Computed values

Ca2MgNi4P3 [P-4m2] | r2SCAN | plasma energy ħω_p: 3.91 eV | rms electron group velocity at E<sub>F</sub>: 4.06 ×10⁵ m/s | ρ<sub>0</sub> × λ: 13.6 ×10⁻¹⁶ Ω m² | lowest Drude plasma frequency: 3.86 eV | highest plasma frequency ω<sub>p</sub> in any direction: 3.94 eV | ρ × λ (best axis): 12.7 ×10⁻¹⁶ Ω m²
orthorhombic Pd<sub>3</sub>S [Cmcm] | r2SCAN | bulk modulus B: 126 GPa
Sr3Ag4Sn4 [Immm] | r2SCAN | bare conduction-electron plasma energy E<sub>p</sub>: 4.44 eV | lowest unscreened intraband plasma energy over electric-field directions: 2.56 eV | lowest plasmon energy: 11.46 eV | localised surface plasmon Q factor (−ε<sub>1</sub>/ε<sub>2</sub>) for 633 nm light: 0.42 | opaque-surface solar absorptance α<sub>sol</sub>: 40 % | visible light transmittance of a 10 nm film: 42 %
SrSn3O4 [P-62c] | r2SCAN | electron effective mass for density of states calculations: 1.2 m₀ | effective conduction band density of states (300 K): 3.2e+19 cm⁻³ | ΔE to next CB: 0.08 eV | m<sub>h</sub>: 1.3 m₀ | hole density-of-states effective mass: 2.4 m₀ | effective density of states in the valence band at 300 K: 9.6e+19 cm⁻³
SrMg2AuGa [I4mm] | r2SCAN | unsigned quadrupole coupling constant (QCC) of Mg: 1.15 MHz | highest-frequency Mg NQR line: 0.346 MHz | electric field gradient V<sub>zz</sub> at Ga: -1.41 ×10²¹ V/m² | η<sub>Q</sub>(Ga): 0.00 | unsigned quadrupole coupling constant (QCC) of Ga: 5.82 MHz | highest-frequency Ga NQR line: 2.91 MHz
monoclinic RbNaZrS<sub>3</sub> [C2/c] | r2SCAN+rVV10 shifted to the HSE06 gap | long-wavelength index of refraction: 2.15 | ε<sub>inf</sub>: 4.63 | index of refraction n for 589 nm light: 2.29 | long-wavelength birefringence: 0.147 | birefringence at 589 nm: 0.208 | Abbe number: 9.6
triclinic CoMnV<sub>4</sub>O<sub>12</sub> [P1] | r2SCAN+U | shortest V–O bond length: 1.64 Å | shortest Co–O bond length: 2.04 Å | shortest Mn–O bond length: 2.08 Å
monoclinic CsZnFe<sub>2</sub>Cl<sub>8</sub> [C2/m] | r2SCAN+U+rVV10 | average volume per atom: 27.3 Å³ per atom
tetragonal ordered BaZr<sub>0.25</sub>Ti<sub>0.75</sub>O<sub>3</sub> [I4mm] | GW (G0W0@r2SCAN) | Z factor at the valence band edge: 0.74 | Z(CBM): 0.75 | computed band gap with SOC: 3.79 eV
K2CoSi3O8 [P1] | r2SCAN+U | hole effective mass at 17° from the normal to the ac plane: 32 m₀ | m<sub>h</sub> at 17° to [001]: 41 m₀
SrY2Ag2 [P4/mbm] | r2SCAN | minimum Ag–Ag interatomic distance: 3.06 Å | shortest Y–Ag bond length: 3.11 Å | shortest Sr–Ag bond length: 3.33 Å
Ba2CrS4 [Pnma] | r2SCAN+rVV10 | occupation n_5p per Ba atom: 6.0 | centroid of the occupied Ba 5p PDOS (E<sub>VBM</sub> = 0): -12.97 eV | occupation n_3d per Cr atom: 4.8 | centroid of the occupied Cr 3d PDOS (E<sub>VBM</sub> = 0): -2.94 eV | occupation n_3p per S atom: 5.0 | centroid of the occupied S 3p PDOS (E<sub>VBM</sub> = 0): -2.78 eV